Simulation summary

the reaction Al(CH3)(Cp)* → Al(Cp)* + CH3* on Al/Sc-terminated Al3Sc(111) was studied in RPBE//rev-vdW-DF2 (remark: this method puts whole depositions too far uphill), where its ΔE_rxn (species adsorbed separately) equals -0.35 eV.